{"compound": "nickel", "space_group": "Fm-3m", "system": "He bound to a monovacancy, ferromagnetic, vacancies in equilibrium, under 1 bar of He, if no compound forms", "method": "RPBE", "remark": "not checked against measurements", "log10 of the solubility in He atoms per host atom (100 °C)": -50.9, "log10 of the solubility in He atoms per host atom (400 °C)": -30.9, "log10 of the solubility in He atoms per host atom (800 °C)": -21.6}
{"compound": "tantalum nitride", "space_group": "P-6m2", "system": "interstitial He atom (He_i), in equilibrium with helium at 1 bar, assuming no compound precipitates", "method": "r²SCAN", "remark": "not checked against measurements", "log10 of the solubility in He atoms per host atom (100 °C)": -77.8, "log10 of the solubility in He atoms per host atom (400 °C)": -46.2, "log10 of the solubility in He atoms per host atom (800 °C)": -31.7}
{"compound": "tungsten", "space_group": "Im-3m", "system": "interstitial He atom (He_i), in equilibrium with helium at 1 bar, assuming no compound precipitates", "method": "r²SCAN+rVV10 on rescaled r²SCAN geometries", "remark": "not checked against measurements", "log10 of the solubility in He atoms per host atom (100 °C)": -93.4, "log10 of the solubility in He atoms per host atom (400 °C)": -54.2, "log10 of the solubility in He atoms per host atom (800 °C)": -36.0}